N₄Sc₅Zr (space group C2/m) was studied in r²SCAN+rVV10, where its bulk modulus equals 153 GPa. SbSc₃Te₂ (space group Cmcm) was studied in r²SCAN+rVV10, where its bulk modulus equals 70 GPa. In₄MgSc₃ (space group I4/mmm) was studied in r2SCAN, where its bulk modulus equals 67 GPa. CuIn3P2Te2 (space group Cmm2) was studied in r2SCAN, where its bulk modulus equals 56 GPa. Within r2SCAN, Gd3BiO4Br4 (space group Amm2) is found to have a bulk modulus of 30 GPa. Within r²SCAN+rVV10, N₄ZnZr₈ (space group I4/m) is found to have a bulk modulus of 149 GPa. Nd₂OsSi₂ (space group C2/m) was studied in r2SCAN, where its bulk modulus equals 90 GPa. Within r2SCAN, Ag₃Mn₂ (space group P4/m) is found to have a bulk modulus of 97 GPa. perrierite-type O₂₂Si₄Sr₄Ti₅ (space group C2/m) was studied in r²SCAN+U, where its bulk modulus equals 140 GPa. Within r2SCAN, GaPtZr₆ (space group Pm3̄) is found to have a bulk modulus of 117 GPa. MgMn8Si10O30 (space group P1) was studied in r²SCAN+U, where its bulk modulus equals 105 GPa. MnSiY (space group P4/nmm) was studied in r²SCAN+rVV10, where its bulk modulus equals 88 GPa. ScHf5N5 (space group C2/m) was studied in r²SCAN+rVV10, where its bulk modulus equals 245 GPa. Within r²SCAN+U, O₁₂W₂Y₅ (space group C2/m) is found to have a bulk modulus of 173 GPa. La₅N₈Zr₃ (space group R3̄m) was studied in r2SCAN, where its bulk modulus equals 172 GPa. Within r²SCAN+rVV10, Bi₃S₆Te (space group P1̄) is found to have a bulk modulus of 26 GPa.